Compound	Symmetry	Case	Theory	Remark	Only stable charge state q [e]
Al8SbAs7	F-43m	Sc on Al's site, an ordered alloy, on the 16e site with 4 As neighbours at a mean 2.48 Å	DD-RSH-CAM	-	0.00
orthorhombic Sb2Se3	Pnma	Al on Sb's site, on the 4c site with 5 Se neighbours at a mean 2.84 Å	HSE06 hybrid DFT	a further charge may be stable	0.00
rhombohedral barium titanium oxide	R3m	Sn_Ti	r2SCAN with HSE06 band edges	-	0.00
stibnite Sb2S3	Pnma	interstitial K	DD-RSH-CAM	the carriers may be the host's own; a lower state may be missing; a further charge may be stable; this method missed its lab check	1